{"compound": "SrCaGe", "space_group": "F-43m, cubic", "method": "PET-OMat-S (machine-learned potential)", "wavenumber of the lowest-lying optical phonon at the Brillouin zone centre (negative if imaginary) [cm⁻¹]": 131.7}
{"compound": "Ba3HfZrTiO9", "space_group": "P3m1", "method": "PBEsol", "wavenumber of the lowest-lying optical phonon at the Brillouin zone centre (negative if imaginary) [cm⁻¹]": 84.07}
{"compound": "Ba4CaSe5", "space_group": "R-3m, rhombohedral", "method": "MACE-MPA-0 (machine-learned potential)", "wavenumber of the lowest-lying optical phonon at the Brillouin zone centre (negative if imaginary) [cm⁻¹]": 38.96}
{"compound": "GaAl3P4", "space_group": "P3m1", "system": "on the lattice of GaAl3As4", "method": "r²SCAN", "wavenumber of the lowest-lying optical phonon at the Brillouin zone centre (negative if imaginary) [cm⁻¹]": 79.57, "mean high-frequency relative permittivity": 8.122, "directionally averaged long-wavelength refractive index": 2.850}
{"compound": "Ba3SnS4", "space_group": "Pmm2, orthorhombic", "method": "HSE12s+SOC", "wavenumber of the lowest-lying optical phonon at the Brillouin zone centre (negative if imaginary) [cm⁻¹]": 15.87}
{"compound": "CsRb3Te2", "space_group": "P-4m2", "method": "PBEsol", "wavenumber of the lowest-lying optical phonon at the Brillouin zone centre (negative if imaginary) [cm⁻¹]": 43.28, "mean high-frequency relative permittivity": 3.558, "directionally averaged long-wavelength refractive index": 1.886}
{"compound": "CsNaS", "space_group": "P-6m2, hexagonal", "method": "PET-OMAD-S (machine-learned potential)", "wavenumber of the lowest-lying optical phonon at the Brillouin zone centre (negative if imaginary) [cm⁻¹]": 71.55, "mean phonon thermal conductivity κph at a temperature of 300 K [W/mK]": 1.195, "basal-plane (⊥ c) lattice thermal conductivity at T = 300 K [W/mK]": 1.360, "c-axis phonon thermal conductivity κph at T = 300 K [W/mK]": 0.865, "Tr(κL)/3 at 300 K with zero isotopic mass variance [W/mK]": 1.197}
{"compound": "Ag2Al2STeSe2", "space_group": "C2, monoclinic", "system": "(001) plane strained biaxially by -1%", "method": "r²SCAN", "wavenumber of the lowest-lying optical phonon at the Brillouin zone centre (negative if imaginary) [cm⁻¹]": 29.65, "mean high-frequency relative permittivity": 6.311, "directionally averaged long-wavelength refractive index": 2.512}
{"compound": "Ga2O3", "space_group": "C2/m, monoclinic", "method": "PBEsol", "wavenumber of the lowest-lying optical phonon at the Brillouin zone centre (negative if imaginary) [cm⁻¹]": 48.55}
{"compound": "Y2NiGa", "space_group": "P4/mmm", "method": "LDA", "wavenumber of the lowest-lying optical phonon at the Brillouin zone centre (negative if imaginary) [cm⁻¹]": 103.6}
{"compound": "Y2In", "space_group": "P63/mmc", "method": "PBEsol", "wavenumber of the lowest-lying optical phonon at the Brillouin zone centre (negative if imaginary) [cm⁻¹]": 63.71}
{"compound": "RbLi2Bi", "space_group": "R-3m, rhombohedral", "method": "PET-MAD-S 1.6 (machine-learned potential)", "wavenumber of the lowest-lying optical phonon at the Brillouin zone centre (negative if imaginary) [cm⁻¹]": 38.68, "mean phonon thermal conductivity κph at a temperature of 300 K [W/mK]": 0.915, "basal-plane (⊥ c) lattice thermal conductivity at T = 300 K [W/mK]": 1.246, "c-axis phonon thermal conductivity κph at T = 300 K [W/mK]": 0.252, "Tr(κL)/3 at 300 K with zero isotopic mass variance [W/mK]": 0.936}
{"compound": "KInO2", "space_group": "R-3m", "method": "PBEsol", "wavenumber of the lowest-lying optical phonon at the Brillouin zone centre (negative if imaginary) [cm⁻¹]": 112.8, "mean high-frequency relative permittivity": 3.969, "directionally averaged long-wavelength refractive index": 1.992, "birefringence Δn (ne − no)": -0.192}
{"compound": "Ti2WRh", "space_group": "P4/mmm", "method": "vdW-DF-cx", "wavenumber of the lowest-lying optical phonon at the Brillouin zone centre (negative if imaginary) [cm⁻¹]": 132.2}
{"compound": "wurtzite InP", "space_group": "P63mc", "system": "+4.5% shear strain between [11-20] and [0001]", "method": "r²SCAN", "wavenumber of the lowest-lying optical phonon at the Brillouin zone centre (negative if imaginary) [cm⁻¹]": 53.77}
{"compound": "YZn2Ga2", "space_group": "I4/mmm, tetragonal", "method": "r²SCAN", "wavenumber of the lowest-lying optical phonon at the Brillouin zone centre (negative if imaginary) [cm⁻¹]": 76.07}
{"compound": "Cs3PO2S2", "space_group": "Imm2, orthorhombic", "method": "PBEsol", "wavenumber of the lowest-lying optical phonon at the Brillouin zone centre (negative if imaginary) [cm⁻¹]": -49.32, "mean high-frequency relative permittivity": 3.207, "directionally averaged long-wavelength refractive index": 1.791}
{"compound": "SrBiAsO6", "space_group": "P312, trigonal", "system": "(0001) plane strained biaxially by +2.4%", "method": "HSE06", "wavenumber of the lowest-lying optical phonon at the Brillouin zone centre (negative if imaginary) [cm⁻¹]": 116.5}
{"compound": "Co2Sn3", "space_group": "P-3m1", "system": "on the lattice of Co2In3", "method": "PBEsol", "wavenumber of the lowest-lying optical phonon at the Brillouin zone centre (negative if imaginary) [cm⁻¹]": 110.1}
{"compound": "GeC", "space_group": "P42/mnm", "system": "on the lattice of SiC", "method": "PBEsol", "wavenumber of the lowest-lying optical phonon at the Brillouin zone centre (negative if imaginary) [cm⁻¹]": -67.66}
{"compound": "Ti3Co2Ir3", "space_group": "P-62m, hexagonal", "system": "-2.4% axial strain in the [0001] direction", "method": "r²SCAN", "wavenumber of the lowest-lying optical phonon at the Brillouin zone centre (negative if imaginary) [cm⁻¹]": 86.84}
{"compound": "Lu3CuO6", "space_group": "P-1, triclinic", "system": "+2% axial strain in the [100] direction", "method": "PBEsol", "wavenumber of the lowest-lying optical phonon at the Brillouin zone centre (negative if imaginary) [cm⁻¹]": 69.47}
{"compound": "Ag3AuTeSe", "space_group": "R3, rhombohedral", "system": "(0001) plane strained biaxially by -1.6%", "method": "PET-MAD-S 1.6 (machine-learned potential)", "wavenumber of the lowest-lying optical phonon at the Brillouin zone centre (negative if imaginary) [cm⁻¹]": 47.46}
{"compound": "Rh5Zn", "space_group": "P4/mmm", "system": "+1.6% biaxial strain in the (001) plane", "method": "SevenNet-0 (machine-learned potential)", "wavenumber of the lowest-lying optical phonon at the Brillouin zone centre (negative if imaginary) [cm⁻¹]": 64.21}